indium-doped ZrO2, monoclinic P21/c polymorph, 6.25% cation-site substitution, 1.56% of O sites vacant as compensation, clamped to the polar phase's (001) plane at +2% biaxial strain, in its own lowest orientation, one quasi-random Zr30In2O63 cell; r2SCAN meta-GGA (remark: not checked against measurements); mean static permittivity (at fixed strain) 19.7; static permittivity normal to the film (at fixed strain, with its long axis in the film's plane and its twofold axis in the film's plane) 22.2; mean optical permittivity 4.78; lowest principal static permittivity (at fixed strain) 16.6; middle principal static permittivity (at fixed strain) 20.4; highest principal static permittivity (at fixed strain) 22.2
rutile TiO2 with 2 La for Ti and 1 O vacancy in 8 formula units, lowest arrangement found, (001) film at +2% biaxial strain, space group P1, the ideal rutile cell's axes a ≤ b, single domain at 0 K and fixed strain; r²SCAN+rVV10 with PBEsol's Born charges and ε∞ (remark: this method missed its lab check; the rutile cell is partly reconstructed; undoped rutile TiO2 comes out much too soft); mean static permittivity 29.5; static permittivity normal to the film 29.3; static permittivity along a 28.9; static permittivity along b 30.1; static permittivity along c 29.5
rutile TiO2 with 2 Ti replaced by Al and 1 oxygen vacancy in a supercell of 16 formula units, lowest arrangement found, (100) film clamped to the lattice of RuO2, space group P1, the ideal rutile cell's axes, single domain at 0 K and fixed strain; DFT (PBEsol) (remark: the same calculation in r2SCAN+rVV10 missed its lab check; the rutile cell can't hold a distortion that may lower it; the cell is polar, so this may be a frozen ferroelectric's response; undoped rutile TiO2 comes out much too soft); mean static permittivity 82.8; static permittivity normal to the film 73.9; static permittivity along a 73.6; static permittivity along b 71.4; static permittivity along c 103
Sr2TiO4 (Ruddlesden-Popper), (001) film at +3% biaxial strain, space group Aea2, the ideal Ruddlesden-Popper cell's axes a ≤ b, single domain at 0 K and fixed strain; DFT (PBEsol) (remark: the same calculation in r2SCAN+rVV10 missed its lab check; functionals give different space groups; the cell is polar, so this may be a frozen ferroelectric's response); mean static permittivity 52.1; static permittivity normal to the film 16.8; static permittivity along a 69.8; static permittivity along b 69.8; static permittivity along c 16.8
t-phase (P42/nmc) HfO2 with an uncompensated O-vacancy concentration of 3.12% of O sites, clamped to the polar phase's (001) plane at -2% biaxial strain, in its own lowest orientation, Hf32O62 cell; DFT-LDA (remark: the same calculation in r2SCAN+rVV10 missed its lab check; functionals disagree widely); mean static permittivity (at fixed strain) 57.4; static permittivity normal to the film (at fixed strain, with its fourfold axis along the film's normal) 18.5; lowest principal static permittivity (at fixed strain) 18.5; middle principal static permittivity (at fixed strain) 63.0; highest principal static permittivity (at fixed strain) 90.9
tetragonal (P42/nmc) HfO2 with Y on 6.25% of the cation sites and Nb on 6.25% of the cation sites, stress-free, one quasi-random Hf28Y2Nb2O64 cell; DFT-LDA (remark: the same calculation in r2SCAN+rVV10 missed its lab check; the cell is held, and may deform if free); mean static permittivity (at fixed strain) 44.9; lowest principal static permittivity (at fixed strain) 21.5; middle principal static permittivity (at fixed strain) 48.3; highest principal static permittivity (at fixed strain) 64.9
tetragonal (P42/nmc) ZrO2 with Lu on 12.5% of the cation sites and Ta on 12.5% of the cation sites, stress-free, one quasi-random Zr24Lu4Ta4O64 cell; DFT-LDA (remark: the same calculation in r2SCAN+rVV10 missed its lab check); mean static permittivity (at fixed strain) 35.7; lowest principal static permittivity (at fixed strain) 25.0; middle principal static permittivity (at fixed strain) 38.9; highest principal static permittivity (at fixed strain) 43.2
rutile-type TiO2 with 2 substitutional Sc on the Ti sublattice and 2 interstitial H per 8-formula-unit cell, lowest arrangement found, stress-free, space group P1, the ideal rutile cell's axes a ≤ b, single domain at 0 K and fixed strain; DFT-LDA (remark: the same calculation in r2SCAN+rVV10 missed its lab check; undoped rutile TiO2 comes out much too soft); mean static permittivity 46.6; static permittivity along a 44.1; static permittivity along b 49.3; static permittivity along c 46.5
rutile-type TiO2–HfO2 superlattice with (100) interfaces, 1 and 3 cation planes in turn, stress-free, space group P2, the ideal rutile cell's axes, single domain at 0 K and fixed strain; DFT-LDA (remark: the same calculation in r2SCAN+rVV10 missed its lab check; undoped rutile TiO2 comes out much too soft); mean static permittivity 28.8; static permittivity normal to the layers 29.1; static permittivity along a 29.1; static permittivity along b 30.2; static permittivity along c 27.0
monoclinic (P21/c) ZrO2, clamped to the polar phase's (011) plane at 0% biaxial strain, in its own lowest orientation; DFT (PBEsol) (remark: not checked against measurements); mean static permittivity (at fixed strain) 25.7; static permittivity normal to the film (at fixed strain, with its long axis at about 45° to the film's normal, its twofold axis in the film's plane and the normal within its acute angle) 22.2; mean optical permittivity 5.32; lowest principal static permittivity (at fixed strain) 18.5; middle principal static permittivity (at fixed strain) 27.5; highest principal static permittivity (at fixed strain) 31.0
tetragonal (P42/nmc) Hf0.5Zr0.5O2:Ca with Ca at a cation-site fraction of 9.38% and compensating V_O at an O-site fraction of 4.69%, stress-free, one quasi-random Zr15Hf14Ca3O61 cell; r2SCAN meta-GGA (remark: the same calculation in r2SCAN+rVV10 missed its lab check; the tetragonal cell is distorted, and is tetragonal only on average; nearer to cubic than to tetragonal); mean static permittivity (at fixed strain) 26.6; lowest principal static permittivity (at fixed strain) 22.5; middle principal static permittivity (at fixed strain) 26.8; highest principal static permittivity (at fixed strain) 30.4
tetragonal (P42/nmc) Hf0.5Zr0.5O2 with Ca on 3.12% of the cation sites and compensating vacancies on 1.56% of the O sites, clamped to the polar phase's (111) plane at +1% biaxial strain, in its own lowest orientation, one quasi-random Zr16Hf15CaO63 cell; DFT (PBEsol) (remark: the same calculation in r2SCAN+rVV10 missed its lab check; the tetragonal cell is distorted, and is tetragonal only on average); mean static permittivity (at fixed strain) 53.2; static permittivity normal to the film (at fixed strain, with its fourfold axis at about 55° to the film's normal) 38.4; lowest principal static permittivity (at fixed strain) 21.5; middle principal static permittivity (at fixed strain) 48.6; highest principal static permittivity (at fixed strain) 89.6
a (001) superlattice of anatase TiO2 and GeO2, 1 and 1 cation planes in turn, stress-free, space group I-4m2, the ideal anatase cell's axes a ≤ b, single domain at 0 K and fixed strain; DFT-LDA (remark: the same calculation in r2SCAN+rVV10 missed its lab check); mean static permittivity 16.2; static permittivity normal to the layers 12.7; static permittivity along a 17.9; static permittivity along b 17.9; static permittivity along c 12.7
rutile-type TiO2–HfO2 superlattice with (110) interfaces, 3 and 1 cation planes in turn, stress-free, space group Pm, the ideal rutile cell's axes a ≤ b, single domain at 0 K and fixed strain; r²SCAN+rVV10 with PBEsol's Born charges and ε∞ (remark: this method missed its lab check; the rutile cell can't hold a distortion that may lower it; the cell is polar, so this may be a frozen ferroelectric's response; undoped rutile TiO2 comes out much too soft); mean static permittivity 118; static permittivity normal to the layers 82.7; static permittivity along a 58.2; static permittivity along b 58.2; static permittivity along c 238
tetragonal (P42/nmc) Hf0.5Zr0.5O2:Y with Y at a cation-site fraction of 6.25% and compensating V_O at an O-site fraction of 1.56%, clamped to the polar phase's (111) plane at +1% biaxial strain, in its own lowest orientation, one quasi-random Hf15Zr15Y2O63 cell; DFT-LDA (remark: the same calculation in r2SCAN+rVV10 missed its lab check; the tetragonal cell is distorted, and is tetragonal only on average); mean static permittivity (at fixed strain) 38.1; static permittivity normal to the film (at fixed strain, with its fourfold axis at about 55° to the film's normal) 28.2; lowest principal static permittivity (at fixed strain) 21.8; middle principal static permittivity (at fixed strain) 36.6; highest principal static permittivity (at fixed strain) 56.1
tetragonal (P42/nmc) ZrO2 with Ce on 6.25% of the cation sites, clamped to the polar phase's (111) plane at -2% biaxial strain, in its own lowest orientation, one quasi-random Zr30Ce2O64 cell; r2SCAN meta-GGA (remark: the same calculation in r2SCAN+rVV10 missed its lab check; the tetragonal cell is distorted, and is tetragonal only on average; functionals disagree widely); mean static permittivity (at fixed strain) 23.5; static permittivity normal to the film (at fixed strain, with its fourfold axis at about 55° to the film's normal) 20.6; lowest principal static permittivity (at fixed strain) 16.6; middle principal static permittivity (at fixed strain) 21.5; highest principal static permittivity (at fixed strain) 32.5
aluminum–cerium co-doped tetragonal Hf0.5Zr0.5O2 (P42/nmc), on 12.5% and 6.25% of cation sites respectively, with 3.12% of O sites vacant as compensation, stress-free, one quasi-random Hf13Zr13Al4Ce2O62 cell; DFT (PBEsol) (remark: the same calculation in r2SCAN+rVV10 missed its lab check; the tetragonal cell is distorted, and is tetragonal only on average); mean static permittivity (at fixed strain) 28.5; lowest principal static permittivity (at fixed strain) 22.3; middle principal static permittivity (at fixed strain) 29.6; highest principal static permittivity (at fixed strain) 33.6
perovskite SrTiO3 with 1 Ce for Ti in 4 formula units, stress-free, space group P1, pseudocubic axes a ≤ b ≤ c, single domain at 0 K and fixed strain; DFT-LDA (remark: the same calculation in r2SCAN+rVV10 missed its lab check; the cell is polar, so this may be a frozen ferroelectric's response; omits the quantum motion that keeps real SrTiO3 non-polar); mean static permittivity 48.0; static permittivity along a 54.8; static permittivity along b 57.6; static permittivity along c 31.7
polar orthorhombic (Pca21) ZrO2 with La on 12.5% of the cation sites and compensating vacancies on 3.12% of the O sites, with the dopants clustered on neighbouring sites, stress-free, Zr28La4O62 cell; DFT (PBEsol) (remark: the polar phase is strongly distorted); mean static permittivity (at fixed strain) 37.2; static permittivity along the long axis a (at fixed strain) 28.8; static permittivity along b (at fixed strain) 32.1; static permittivity along the polar axis c (at fixed strain) 50.6
tetragonal (P42/nmc) ZrO2 with Ca on 3.12% of the cation sites and compensating vacancies on 1.56% of the O sites, clamped to the polar phase's (001) plane at -3% biaxial strain, in its own lowest orientation, one quasi-random Zr31CaO63 cell; DFT (PBEsol) (remark: the same calculation in r2SCAN+rVV10 missed its lab check); mean static permittivity (at fixed strain) 39.2; static permittivity normal to the film (at fixed strain, with its fourfold axis along the film's normal) 20.5; lowest principal static permittivity (at fixed strain) 20.5; middle principal static permittivity (at fixed strain) 43.8; highest principal static permittivity (at fixed strain) 53.4
tetragonal (P42/nmc) Hf0.5Zr0.5O2:Al with Al at a cation-site fraction of 12.5% and compensating V_O at an O-site fraction of 3.12%, stress-free, one quasi-random Hf14Zr14Al4O62 cell; r2SCAN meta-GGA (remark: the same calculation in r2SCAN+rVV10 missed its lab check; the tetragonal cell is distorted, and is tetragonal only on average); mean static permittivity (at fixed strain) 25.7; lowest principal static permittivity (at fixed strain) 21.0; middle principal static permittivity (at fixed strain) 26.5; highest principal static permittivity (at fixed strain) 29.6
perovskite SrHfO3 with 1 Al for Hf and 1 Nb for Hf in 8 formula units, lowest arrangement found, stress-free, space group P-1, pseudocubic axes a ≤ b ≤ c, single domain at 0 K and fixed strain; r²SCAN+rVV10 with PBEsol's Born charges and ε∞ (remark: this method missed its lab check); mean static permittivity 35.7; static permittivity along a 33.6; static permittivity along b 35.5; static permittivity along c 38.1
anatase TiO2 with 1 Al for Ti and 1 F for O in 16 formula units, lowest arrangement found, stress-free, space group Pm, the ideal anatase cell's axes a ≤ b, single domain at 0 K and fixed strain; DFT (PBEsol) (remark: the same calculation in r2SCAN+rVV10 missed its lab check); mean static permittivity 45.6; static permittivity along a 54.7; static permittivity along b 55.5; static permittivity along c 26.4
perovskite SrTiO3, (110) film clamped to the lattice of BaSnO3, space group Cc, pseudocubic axes a ≤ b, single domain at 0 K and fixed strain; r²SCAN+rVV10 with PBEsol's Born charges and ε∞ (remark: this method missed its lab check; the cell is polar, so this may be a frozen ferroelectric's response; omits the quantum motion that keeps real SrTiO3 non-polar); mean static permittivity 43.8; static permittivity normal to the film 39.1; static permittivity along a 47.5; static permittivity along b 47.5; static permittivity along c 36.6